Compound  Space group  Case  Method  D(E) averaged from about 0.2 eV below to about 0.2 eV above E_F [states/eV per atom]  Spin polarization near E_F [%]  Maximum spin magnetic moment on a single atom [Bohr magnetons]
Cu2MoBr6  R-3  ε_biax = +2.4% in the (0001) plane  LDA  0.516  99.78  2.055